DFT results

Within DFT-LDA, cubic Fe₇Ni in Im3̄m is found to have a calculated bandgap energy of 0.00 eV. rutile tin dioxide (+1.6% equibiaxial strain in (001)) was studied in GW (G0W0 from LDA), where its calculated bandgap energy equals 2.51 eV. In the lab, SnO2 (P42/mnm) shows a band gap of 3.7 eV (n-type).